Cr2W3O12 [#60]
functional: r²SCAN
formation energy from the elements: -2.32 eV atom⁻¹